[PBEsol] ZnMg4O5 (space group I4/m) (remark: doubtful): reciprocal of the direction-averaged inverse hole effective mass = 2.502 m_e
[PBE] Mo2InAgO8 (space group I-4), P = 20 GPa (remark: doubtful): reciprocal of the direction-averaged inverse hole effective mass = 8.001 m_e
[LAK] CrF2 (space group P21/c), +2.25% uniaxial strain along [100], other dimensions held: reciprocal of the direction-averaged inverse hole effective mass = 5.398 m_e, largest on-site spin moment = 3.745 μ_B [experiment: unstrained CrF2 (distorted rutile, P21/c): ordered moment 4 μB (for Cr)]
[PBE] MoO3, atomically thin sheet: reciprocal of the direction-averaged inverse hole effective mass = 1.250 m_e
[PBEsol+D3(BJ)] ZnSnO2 (space group P2_1/m) (remark: doubtful): reciprocal of the direction-averaged inverse hole effective mass = 0.631 m_e
[r2SCAN] Mg6SeSTe4 (space group C222) (remark: doubtful): reciprocal of the direction-averaged inverse hole effective mass = 0.510 m_e
[rVV10] PtSnS4 (space group P-3m1), +2.25% biaxial strain in (0001), no Poisson relaxation: reciprocal of the direction-averaged inverse hole effective mass = 1.490 m_e
[PBE] LiHV2O6 (space group R3) (remark: doubtful): reciprocal of the direction-averaged inverse hole effective mass = 3.117 m_e
[PBE] InScCdO4 (space group R3m), uniaxially strained by +1.5% along [0001]: reciprocal of the direction-averaged inverse hole effective mass = 2.282 m_e, total energy per atom referenced to zero strain = 1.703 meV per atom, applied uniaxial stress (σ > 0 for tension) = 2.581 GPa
[r2SCAN+D3(BJ)] AlGa5As6 (space group C222): reciprocal of the direction-averaged inverse hole effective mass = 0.118 m_e
[PBEsol] M'-TaLuO4, +1.5% strain along the [010] axis, no transverse cell relaxation: reciprocal of the direction-averaged inverse hole effective mass = 1.747 m_e, total energy per atom referenced to zero strain = 0.909 meV per atom, applied uniaxial stress (σ > 0 for tension) = 2.032 GPa
[r2SCAN] Sn3ZnO4 (space group P4mm) (remark: doubtful): reciprocal of the direction-averaged inverse hole effective mass = 0.830 m_e
[PBE] TiMg2GeO6 (space group R3), (10-10) in-plane biaxial strain of -1.6% (remark: doubtful): reciprocal of the direction-averaged inverse hole effective mass = 1.701 m_e
[r2SCAN] TiZrHfSiO8 (space group P2), (100) in-plane biaxial strain of -2% (remark: doubtful): reciprocal of the direction-averaged inverse hole effective mass = 2.561 m_e
[PBE+D3] anatase-type SnO2 (remark: doubtful): reciprocal of the direction-averaged inverse hole effective mass = 3.202 m_e
[r2SCAN+D3(BJ)] CaSrO2 (space group Pnma): reciprocal of the direction-averaged inverse hole effective mass = 1.387 m_e
[LDA] Al3GaIn2P6 (space group P3m1): reciprocal of the direction-averaged inverse hole effective mass = 0.294 m_e
[GLLB-SC] ZrHf2S6, atomically thin sheet, under an in-plane biaxial strain of -0.75%: reciprocal of the direction-averaged inverse hole effective mass = 0.293 m_e
[PBEsol] Sn3GeSi2N8 (space group Pm), P = 4 GPa (remark: doubtful): reciprocal of the direction-averaged inverse hole effective mass = 1.519 m_e
[PBE] ZnGeCl6 (space group R-3): reciprocal of the direction-averaged inverse hole effective mass = 0.967 m_e, Voigt–Reuss–Hill shear modulus = 14.09 GPa, Young's modulus (Voigt–Reuss–Hill average) = 36.05 GPa, elastic stiffness c11 = 39.27 GPa, elastic stiffness c12 = 13.07 GPa
[r2SCAN] Ga2In3P3As2 (space group Imm2), (010) in-plane biaxial strain of +1.5%: reciprocal of the direction-averaged inverse hole effective mass = 0.120 m_e, total energy per atom referenced to zero strain = 4.872 meV per atom, mean in-plane stress σ_∥ (positive = tensile) = 2.098 GPa
[LDA] 2H-WTe2 (space group P6_3/mmc) (remark: doubtful): reciprocal of the direction-averaged inverse hole effective mass = 0.481 m_e
[LDA] LiCuCl2 (space group R-3m), at 12 GPa: reciprocal of the direction-averaged inverse hole effective mass = 1.171 m_e
[r2SCAN] Hg2BrI (space group I4mm), +1% biaxial strain in the (110) plane: reciprocal of the direction-averaged inverse hole effective mass = 1.052 m_e, total energy per atom referenced to zero strain = 1.312 meV per atom, mean in-plane stress σ_∥ (positive = tensile) = 0.605 GPa